| Compound | Case | Method | Remark | Hf 4f7/2 binding energy (referenced to the vacuum level of the adsorbate-free surface, calibrated to one measured line) [eV] |
|---|---|---|---|---|
| hydroxylated m-HfO2(-111) with terminal and bridging OH coverages of 2.3 and 2.3 nm⁻² | Hf atom (in Cl3Hf; bonded to 3 Cl, and to 3 O of the surface) of the adsorbed product of the step O-H* + HfCl4 → O-HfCl3* + HCl, 0.76 nm⁻² coverage | HSE06 ΔSCF on r2SCAN+rVV10 geometries | its lab check passed, but had no case like this; its calibration, in a metal, may not carry over; the product may have lower forms; less sure for a transition metal in a compound | 21.99 |